## Al₃GaBi₄S₈ (P-1)
r²SCAN results
remark: doubtful
density of states within about 0.4 eV of the Fermi energy: 0.106 states/eV per atom

## PtNi₇Ge₅Si₃ (Pm), Ni-site Cu (Cu_Ni) (site 2 of 7), on 1 of 14 sublattice sites
vdW-DF2 results
density of states within about 0.4 eV of the Fermi energy: 0.324 states/eV per atom

## TiAl₂ (P6₃/mmc), neutral Al monovacancy (V_Al) (site 2 of 2), periodic cell with 36 atoms
r²SCAN results
density of states within about 0.4 eV of the Fermi energy: 0.589 states/eV per atom

## Zr2Ta2MoC5 (Cm), Nb substituting for Ta (site 1 of 2), 1 in 6
HSE06 results
density of states within about 0.4 eV of the Fermi energy: 0.231 states/eV per atom

## TaWMo2 (Imm2), neutral N interstitial, 36-atom cell
r²SCAN results
density of states within about 0.4 eV of the Fermi energy: 0.454 states/eV per atom

## Na₂RuF₆ (P-31m), neutral antisite Ru on the Na sublattice (Ru_Na), periodic cell with 27 atoms
BEEF-vdW results
density of states within about 0.4 eV of the Fermi energy: 0.429 states/eV per atom
spin polarization ratio near the Fermi energy: -88.21 %
total magnetization of the cell: 5 μB
largest single-site spin moment (m_max): 1.197 μB

## MgLa₂YO (P4/mmm), neutral antisite La on the Mg sublattice (La_Mg), periodic cell with 40 atoms
HISS results
density of states within about 0.4 eV of the Fermi energy: 0.662 states/eV per atom

## HfNb2B4 (Immm), neutral Hf-on-Nb antisite, 35-atom cell
HSE06 results
density of states within about 0.4 eV of the Fermi energy: 0.136 states/eV per atom

## Ba2PdSn3 (Fmmm), neutral Ba vacancy (next to 4 Pd and 8 Sn), 24-atom cell
PBEsol results
density of states within about 0.4 eV of the Fermi energy: 0.573 states/eV per atom

## NiAu3As8 (R-3), neutral As vacancy (next to 1 As, 2 Au and 1 Ni), 24-atom cell
r²SCAN+SOC results
density of states within about 0.4 eV of the Fermi energy: 0.410 states/eV per atom

## Y₂IrNiAl (Imm2), neutral Ir monovacancy (V_Ir), periodic cell with 30 atoms
HSE06 results
density of states within about 0.4 eV of the Fermi energy: 0.566 states/eV per atom

## Ca₄Cd₃HgGe₄ (I-42m)
PBEsol results
density of states within about 0.4 eV of the Fermi energy: 0.281 states/eV per atom
E_mix (ref. CaHgGe and CaCdGe, both P4/nmm): -2.529 meV atom⁻¹

## RuCo₆ (R-3m)
optB86b-vdW results
density of states within about 0.4 eV of the Fermi energy: 1.310 states/eV per atom
spin polarization ratio near the Fermi energy: -40.50 %
largest single-site spin moment (m_max): 1.626 μB

## Ca₂YAg (P4mm), neutral Ag monovacancy (V_Ag), periodic cell with 32 atoms
r²SCAN results
density of states within about 0.4 eV of the Fermi energy: 1.045 states/eV per atom

## CaZnSi (P6₃/mmc)
PBEsol+D3 results
density of states within about 0.4 eV of the Fermi energy: 0.285 states/eV per atom

## Ti2NbB4 (Immm)
optB88-vdW results
density of states within about 0.4 eV of the Fermi energy: 0.330 states/eV per atom

## SmNi4Sn2 (I4/mcm)
r²SCAN results
density of states within about 0.4 eV of the Fermi energy: 1.049 states/eV per atom
spin polarization ratio near the Fermi energy: 36.13 %
largest single-site spin moment (m_max): 5.533 μB

## Sr₃Cu₂Fe₂As₄ (P-3m1), neutral Sr monovacancy (V_Sr) (next to 6 As, 3 Cu and 3 Fe), periodic cell with 33 atoms
HISS results
density of states within about 0.4 eV of the Fermi energy: 0.148 states/eV per atom
spin polarization ratio near the Fermi energy: 50.19 %
total magnetization of the cell: 22.87 μB
largest single-site spin moment (m_max): 3.554 μB

## Pt₃Al (I4/mcm), Al-site Mg (Mg_Al), on 1 of 8 sublattice sites
PBEsol results
density of states within about 0.4 eV of the Fermi energy: 0.583 states/eV per atom

## MgLaRhSi₂ (I-4m2), Si-site Sb (Sb_Si), on 1 of 10 sublattice sites
PBEsol results
density of states within about 0.4 eV of the Fermi energy: 0.436 states/eV per atom

## NbIr3 (Pm-3m)
HSE06 results
density of states within about 0.4 eV of the Fermi energy: 0.254 states/eV per atom

## TaFeAs (Pnma), V substituting for Ta, 1 in 8
HSE06 results
density of states within about 0.4 eV of the Fermi energy: 0.249 states/eV per atom

## Ba₂CuO₃ (Immm), Cu-site Pd (Pd_Cu), on 1 of 5 sublattice sites
r²SCAN+SOC results
density of states within about 0.4 eV of the Fermi energy: 0.102 states/eV per atom

## Co2FeSi (Fm-3m), As substituting for Fe, 1 in 8
HSE06 results
density of states within about 0.4 eV of the Fermi energy: 0.114 states/eV per atom
spin polarization ratio near the Fermi energy: 99.77 %
total magnetization of the cell: 45 μB
largest single-site spin moment (m_max): 3.333 μB

## Nb₃Se₄ (P6₃/m), Nb-site Rh (Rh_Nb), x_Rh = 16.7%
BEEF-vdW results
density of states within about 0.4 eV of the Fermi energy: 0.512 states/eV per atom

## Fe3O4 (I41/amd)
LDA results
density of states within about 0.4 eV of the Fermi energy: 1.227 states/eV per atom
spin polarization ratio near the Fermi energy: -21.13 %
largest single-site spin moment (m_max): 3.684 μB
expt.: Fe3O4 (Fd-3m): ordered moment 3.82 μB (single crystal, for Fe, 298 K, A (tetrahedral) site, 1.2% Ti, room temperature uncertain)

## delta-Pd₂Al₃
MS-PBEl results
density of states within about 0.4 eV of the Fermi energy: 0.241 states/eV per atom

## Pd₄Au (Immm), neutral antisite Pd on the Au sublattice (Pd_Au), periodic cell with 35 atoms
r²SCAN results
density of states within about 0.4 eV of the Fermi energy: 1.538 states/eV per atom

## cabriite (Pd₂CuSn)
r²SCAN+rVV10 results
density of states within about 0.4 eV of the Fermi energy: 0.434 states/eV per atom

## TaPt₉Ga₂ (P4/mmm)
HISS results
density of states within about 0.4 eV of the Fermi energy: 0.315 states/eV per atom

## VCo2Ga (Fm-3m), Zn substituting for Co, 1 in 16
BEEF-vdW results
density of states within about 0.4 eV of the Fermi energy: 0.654 states/eV per atom
spin polarization ratio near the Fermi energy: 43.35 %
total magnetization of the cell: 14.99 μB
largest single-site spin moment (m_max): 1.010 μB

## Y₇Co₂Te₂ (Imm2), Te-site P (P_Te) (8-fold site), on 1 of 6 sublattice sites
vdW-DF3-opt2 results
density of states within about 0.4 eV of the Fermi energy: 0.943 states/eV per atom